Simulation summary

BaZrTe₆ [#38], -1.5% (001) biaxial strain | r2SCAN | density of states N(E) averaged over approximately EF ± 0.2 eV 0.315 states/eV per atom
Ir | LDA (VWN) | density of states N(E) averaged over approximately EF ± 0.2 eV 0.945 states/eV per atom | Fermi velocity averaged over the Fermi surface 7.739 10⁵ m/s